Simulation summary

* Re3SiAs6 (space group No. 166): r2SCAN+rVV10 shear modulus G 127 GPa, modulus of elasticity in tension 310 GPa